In4NAs3 in Pmm2
functional: DFT (PBE)
density of electronic states g(E) within roughly 0.2 eV on either side of the Fermi level: 0.046 states/eV per atom

Ti3VSi4 in Pmmm
functional: DFT (PBE)
density of electronic states g(E) within roughly 0.2 eV on either side of the Fermi level: 0.643 states/eV per atom

GaInAsSb in C2/m, under 4 GPa
functional: DFT (PBEsol)
density of electronic states g(E) within roughly 0.2 eV on either side of the Fermi level: 0.365 states/eV per atom

AuGaTe2 in R-3m
functional: DFT (PBE)
density of electronic states g(E) within roughly 0.2 eV on either side of the Fermi level: 0.529 states/eV per atom
⟨vF⟩: 8.131 10⁵ m/s

rock-salt zirconium nitride in Fm-3m
functional: PBE+SOC
density of electronic states g(E) within roughly 0.2 eV on either side of the Fermi level: 0.328 states/eV per atom
⟨vF⟩: 10.23 10⁵ m/s

Nb2W3 in Fmmm, ε_biax = +3% in the (001) plane
functional: DFT (PBEsol)
density of electronic states g(E) within roughly 0.2 eV on either side of the Fermi level: 0.551 states/eV per atom
energy difference ΔE with respect to the unstrained lattice: 31.50 meV/atom
⟨σ∥⟩ (tension positive): 10.12 GPa

D019 Fe3Sn, non-spin-polarized
functional: DFT (PBEsol)
density of electronic states g(E) within roughly 0.2 eV on either side of the Fermi level: 3.081 states/eV per atom

Co3NiCu3Zn in P-6m2
functional: DFT-LDA
density of electronic states g(E) within roughly 0.2 eV on either side of the Fermi level: 0.765 states/eV per atom
electron spin polarization in an energy window around EF: -53.26 %
maximum local spin moment: 1.510 Bohr magnetons